## BiSbTe3 (R3m), sheet, 3 layers
HSE06@PBE results
remark: doubtful
electron affinity (EA): 4.31 eV

## Tl₃Cl₂I (#187), (112̄0) face, 4.6 Å thick film
DFT (LDA) results
electron affinity (EA): 3.00 eV

## WMoTe2Se2, sheet
PW91 results
electron affinity (EA): 3.54 eV

## α-SnO (P4/nmm), sheet, 4 layers
PBE+D3(BJ) results
electron affinity (EA): 3.92 eV
experimental value: SnO (P4/nmm): electron affinity = 3.8 eV (printed film about 4 nm thick, UPS)